B₃CdIr₄ in Pmmm, #47 by DFT-r2SCAN → theoretical energy gap 0.00 eV
Cu₃LiTe₂ in R3̄m, #166 by DFT-HSE06 → theoretical energy gap 1.43 eV
BrClGe in Pnma, #62 by r²SCAN+rVV10 → theoretical energy gap 2.66 eV
GeHf₂O₈Si in I4̄m2, #119 by DFT-r2SCAN → theoretical energy gap 5.69 eV
samarium oxide bromide in R3̄m, #166 by DFT-HSE06 (remark: 4f levels left out) → theoretical energy gap 4.76 eV
NaS₅ScZn₃ in R3m, #160 by DFT-HSE06 → theoretical energy gap 2.76 eV
AuNaSb in P6₃/mmc, #194 by DFT-r2SCAN → theoretical energy gap 0.00 eV
TaOI2 in Pmmn by DFT-HSE06 → theoretical energy gap 1.69 eV
Bi₂Cd₂LiRb in P3̄m1, #164 by DFT-PBEsol → theoretical energy gap 0.00 eV
CLa₂N₆Si₄ in Pnma, #62 by DFT-HSE06 → theoretical energy gap 3.37 eV
LiNRh in P6̄m2, #187 by DFT-PBEsol → theoretical energy gap 0.00 eV
Cs2SnP2 in C2/c by DD-r²SCANH with spin-orbit coupling → theoretical energy gap 2.60 eV
Hf2SiO6 in P312 by DFT-HSE06 → theoretical energy gap 5.17 eV
C₂InNaO₆ in R3̄, #148 by DFT-HSE06 → theoretical energy gap 5.44 eV
indium oxide iodide in Cmcm, #63 by HSE06 with spin-orbit coupling → theoretical energy gap 1.86 eV
PbTiO3 in R3m by r²SCAN+rVV10 → theoretical energy gap 2.50 eV
LiO₆Sr₂Tc in I4/m, #87 by DFT-HSE06 → theoretical energy gap 2.27 eV
F₂HKZn in P4/mmm, #123 by HSE06+D3 → theoretical energy gap 3.47 eV
In₂O₇Zn₄ in P6₃/mmc, #194 by G0W0 with spin-orbit coupling → theoretical energy gap 2.58 eV
Be₂S₄Si in I4̄, #82 by DFT-HSE06 → theoretical energy gap 3.54 eV
O₆ReV in C2, #5 by DFT-HSE06 → theoretical energy gap 3.27 eV
H₃I₃OPb in Ama2, #40 by DFT-HSE06 → theoretical energy gap 3.10 eV
TlFeS2 in C2/m by DFT-HSE06 → theoretical energy gap 2.30 eV
mercury(I) tungstate in P2/c, #13 by DFT-HSE06 → theoretical energy gap 2.79 eV